Calculated properties

1. hexagonal gallium nitride, point defect Be_Ga, charge state -1, free-carrier scattering neglected, defect concentration 1 × 10²⁰ cm⁻³: r2SCAN + T-matrix and Boltzmann transport (remark: this method missed its lab check on dopants that give free carriers; the defect's scattering is probably a little low) average phonon-defect scattering rate at 1 THz 0.038 ns⁻¹, average phonon-defect scattering rate at 1.5 THz 0.19 ns⁻¹, average phonon-defect scattering rate at 2 THz 0.59 ns⁻¹, average phonon-defect scattering rate at 3 THz 2.8 ns⁻¹, average phonon-defect scattering rate at 4 THz 11 ns⁻¹, average phonon-defect scattering rate at 6 THz 54 ns⁻¹